Simulation summary

bare C54-phase TiSi₂(001), O atom (in CO; bonded to C, and to Ti of the surface) of reacted CoCp(CO)2 (split into C5H5Co (on Si and Ti), CO (on Ti) and CO (on Si and Ti)), surface coverage 0.64 nm⁻² by r²SCAN on r²SCAN+rVV10 geometries (remark: the thin slab distorts; the surface is metastable, as it has a lower form; other products may be lower) -> ground-state q_Bader(O) -1.17 e, Q_Bader of O (final state, incl. core-hole charge) -0.76 e, ΔN_Bader of the adsorbate (core-hole state minus ground state, overestimates charge transfer) 0.87
CoSi [P213], (210) surface, outer planes as cut: Co/Si/Si/Co at depths of 0.0/0.1/0.2/0.3 Å by r²SCAN+rVV10//rev-vdW-DF2 (remark: not checked against measurements) -> electron work function 4.7 eV [measured: CoSi (P213): work function 4.87 eV (polycrystal)]
beta-Si3N4 [P63/m], B on Si's site next to a vacancy of N, in its lowest form at each charge by HSE06 hybrid DFT (remark: not checked against measurements) -> CTL (+2/0) referenced to the valence band edge, cell volume changed hydrostatically by -1.5% 1.043 eV, CTL (+2/0) referenced to the valence band edge, cell volume changed hydrostatically by +1.5% 1.242 eV, ε(+2/0) − E_VBM at -2% biaxial (001) strain 0.823 eV, ε(+2/0) − E_VBM at +2% biaxial (001) strain 1.484 eV, thermodynamic transition level (+2/0) relative to the valence band maximum, uniaxial stress along [100] giving -1% strain, energetically preferred orientation 1.067 eV, thermodynamic transition level (+2/0) relative to the valence band maximum, uniaxial stress along [100] giving +1% strain, energetically preferred orientation 1.172 eV
isolated neutral Ru–Pb atom pair, lead projectile, ruthenium target at rest, energies in the laboratory system, classical scattering by the repulsive branch of the lowest state identified by scalar-relativistic r²SCAN (remark: not checked against measurements) -> S_n at 305 eV 766 eV Å², S_n at 915 eV 1490 eV Å², S_n at 3050 eV 2850 eV Å², S_n at 9150 eV 4810 eV Å²
CHCCHCCH adsorbed on Al-terminated RuAl(100) by r²SCAN+rVV10//rev-vdW-DF2 (remark: the same calculation in rev-vdW-DF2 missed its lab check) -> formation energy (reference species: CH₄(g), H₂(g)) 7.48 eV
Mo(111) surface reaction CpH_ads → Cp_ads + H_ads by r²SCAN+rVV10//rev-vdW-DF2 (remark: not checked against measurements) -> reaction energy at infinite separation of the adsorbed species -0.70 eV
gas-phase dissociative ionization e⁻ + Hf(NMe2)(OH)2 → Hf(NMe2)(OH) + OH⁺ + 2 e⁻ by ωB97M-V//ωB97X-D3(BJ) (remark: not checked against measurements) -> minimum energy thermochemically required for the reaction at 0 K 18.38 eV
a free-standing (100) film of 6 cation layers cut from antipolar orthorhombic (Pbca) HfO2, indexed on a 10.0 × 5.2 × 5.0 Å cell, with 2 H2O taken up on each face per 26 Å² cell by HSE06 on r²SCAN+rVV10 geometries (remark: not checked against measurements; sensitive to the arrangement of H) -> abs. face-to-face vacuum-level offset 0.00 eV, change in ionization potential relative to the bare film (from the bulk VBM, averaged over both surfaces) -0.56 eV